We ran r2SCAN+rVV10 on Fm-3m CsH(100) covered by P4_2/mnm MgF2(100) and found that its ideal work of separation is 0.415 J/m², its d_min (film–substrate) is 1.96 Å and its dipole potential step across the interface is 3.35 eV.
We ran r2SCAN+rVV10 on Fm-3m Cu(110) on Pnma MoO3(100) (remark: this method failed a lab check: work of separation) and found that its ideal work of separation is 1.28 J/m².
When P6_3/mmc Al5C3N(0001) covered by Fm-3m LiF(100) is calculated with r2SCAN+rVV10, the ideal work of separation is 0.563 J/m², the d_min (film–substrate) is 2.06 Å and the dipole potential step across the interface is -1.16 eV.
We ran r2SCAN+rVV10 on R3m GeTe(11-20) covered by P4/nmm LaOBr(001), fit 2 and found that its ideal work of separation is 0.200 J/m², its d_min (film–substrate) is 3.50 Å and its dipole potential step across the interface is -0.177 eV.
When P6_3/mmc InSe(0001) covered by Fm-3m BaF2(111) is calculated with r2SCAN+rVV10, the ideal work of separation is 0.216 J/m², the d_min (film–substrate) is 3.08 Å and the dipole potential step across the interface is -0.239 eV.
When Fm-3m PbTe(100) covered by Fm-3m KBr(100) is calculated with r2SCAN+rVV10, the ideal work of separation is 0.396 J/m², the d_min (film–substrate) is 3.44 Å and the dipole potential step across the interface is -0.887 eV.
When P3_121 Te(10-10) covered by Fd-3m Si(100) is calculated with r2SCAN+rVV10, the ideal work of separation is 1.19 J/m², the d_min (film–substrate) is 2.53 Å and the dipole potential step across the interface is -0.209 eV.
When F-43m BAs(111)B covered by P6_3/mmc Hf(0001), fit 2 is calculated with r2SCAN+rVV10 (remark: this method failed a lab check: work of separation), the ideal work of separation is 3.96 J/m².
When P2/c YTaO4(11-1) covered by I4/mmm In(110) is calculated with r2SCAN+rVV10 (remark: this method failed a lab check: work of separation), the ideal work of separation is 0.403 J/m².
When R-3m RbLaO2(10-14) covered by P6_3/mmc Na3Sb(0001) is calculated with r2SCAN+rVV10, the ideal work of separation is 0.497 J/m², the d_min (film–substrate) is 2.23 Å and the dipole potential step across the interface is 0.743 eV.
We ran r2SCAN+rVV10 on Ir(001)/NaTaO3(001) (orthorhombic perovskite structure) (remark: this method failed a lab check: a work of adhesion's change between two substrates) and found that its ideal work of separation is 1.61 J/m², its W_adh (upper limit 2 × metal surface energy) is 1.61 J/m² and its contact angle (CA) is 123 °.
When C2/m Zn2V2O7(021) covered by Pm-3m SrTiO3(110) is calculated with r2SCAN+rVV10, the ideal work of separation is 1.35 J/m², the d_min (film–substrate) is 1.94 Å and the dipole potential step across the interface is -1.60 eV.